{"formula": "CoNiBe2", "sg": "P4/mmm, tetragonal", "xc": "r²SCAN", "atomic volume [A^3/atom]": 8.6}
{"formula": "In4Te2Se3", "sg": "P-3m1, trigonal", "case": "spin-orbit: if heavy", "xc": "the Boltzmann equation for a metal (r2SCAN, scaled by Ziman's formula, with PBEsol's spin-orbit correction)", "phonon contribution to the resistivity at 77 K from Ziman's formula with the r2SCAN functional and any spin-orbit coupling (SOC) correction [uOhm cm]": 14.42}
{"formula": "Y2Cu3Zn14", "sg": "R-3m", "case": "(01-15) surface", "xc": "r²SCAN", "specific surface energy [J/m^2]": 1.42}
{"formula": "HfW2O8", "sg": "Pma2, orthorhombic", "xc": "HSE", "computed bandgap [eV]": 1.83}
{"formula": "Sr15LaBi12Br4", "sg": "Im-3m, cubic", "xc": "r²SCAN", "resistivity ρ at 300 K [uOhm cm]": 85.7}
{"formula": "RuRhIn2", "sg": "Fm-3m", "xc": "r2SCAN+rVV10", "formation energy [eV/atom]": -0.30}
{"formula": "Fe5Co6Al", "sg": "Immm, orthorhombic", "xc": "GGA-PBEsol", "mean current spin polarization ⟨P⟩ (e-ph scattering only) [%]": 93, "highest spin polarisation of the phonon-limited conductivity along any direction [%]": 95, "magnitude of the average transport spin polarization (electron–phonon scattering only) [%]": 93, "ρph(300 K) along the most conductive axis [uOhm cm]": 3.27}
{"formula": "BaCr5S8", "sg": "C2/m, monoclinic", "xc": "r²SCAN", "elastic shear modulus [GPa]": 41, "E-modulus [GPa]": 102}